Calculated properties

DFT-r2SCAN gives Ca2Ag2Al (Immm) a daylight through a 10 nm film of 42 %, a width of hyperbolic range of 0.00 eV and a mean interband ε2 from 800 to 2500 nm of 47.
DFT-r2SCAN predicts that NiAuAl4 (P4/mmm) has a daylight through a 10 nm film of 61 %, a width of hyperbolic range of 0.00 eV and a mean interband ε2 from 800 to 2500 nm of 28.
DFT-r2SCAN predicts that Y6SeS5 (C2/m) has a daylight through a 10 nm film of 71 %, a width of hyperbolic range of 0.00 eV and a mean interband ε2 from 800 to 2500 nm of 23.
r2SCAN+rVV10 gives orthorhombic Rb5CeO4 (Cmmm, No. 65) a daylight through a 10 nm film of 96 %, a width of hyperbolic range of 0.59 eV and a mean interband ε2 from 800 to 2500 nm of 3.6.